Computed values

We ran ωB97M-V//ωB97X-D3(BJ) on gaseous CoCl(NH2) (name: amidochlorocobalt) and found that its Co 3d share of the extra electron's orbital in the relaxed anion is 62 %, its Co 4s share of the extra electron's orbital in the relaxed anion is 34 % and its root-mean-square radius of the extra electron's orbital in the relaxed anion is 1.4 Å.